DFT results

At the transition-state theory on ωB97M(2)//PBE0-D3(BJ) level, the gas-phase reaction Hf(MeCp)2Me(OMe) + HF → Hf(MeCp)2MeF + MeOH (remark: not checked against measurements; the reactants first form a complex; the barrier from the reactants' complex may be much higher) shows a log10 of the pseudo-first-order rate coefficient (s⁻¹) at 200 °C under 100 Pa of the co-reactant of 3.9, a log10 of the pseudo-first-order rate coefficient (s⁻¹) at 300 °C under 100 Pa of the co-reactant of 3.6 and a log10 of the pseudo-first-order rate coefficient (s⁻¹) at 400 °C under 100 Pa of the co-reactant of 3.3.
At the transition-state theory on CCSD(T)//PBE0-D3(BJ) level, the gas-phase reaction Rh(EtCp)(cod) + NH3 → Rh(NH2)(cod) + EtCpH (cod: 1,5-cyclooctadiene) (remark: not checked against measurements; the saddle lies below the separated products; the barrier from the reactants' complex may be much higher) shows a log10 of the pseudo-first-order rate coefficient (s⁻¹) at 200 °C under 100 Pa of the co-reactant of -15.3, a log10 of the pseudo-first-order rate coefficient (s⁻¹) at 300 °C under 100 Pa of the co-reactant of -12.1 and a log10 of the pseudo-first-order rate coefficient (s⁻¹) at 400 °C under 100 Pa of the co-reactant of -9.9.